Calculated properties

1. melt-quenched amorphous InGaZnO4 (quench rate 270 K/ps), O atom (bonded to 1 In, 1 Ga and 1 Zn at 1.83 to 2.04 Å), non-defective cell, melt-quench realization 5: LAK on r2SCAN geometries (remark: such values missed their lab check; a learned potential made the glass) ¹⁷O quadrupole coupling constant (C_Q) 4.32 MHz